Calculations on monoclinic RhCoRu2Ni2 [No. 8] with r²SCAN+rVV10 (remark: doubtful: it includes the strain energy of another functional's geometry) yield an alloy formation enthalpy from the Amm2 parent compounds RhCo3Ni2 and RhRu3Ni2 of 32.95 meV/atom.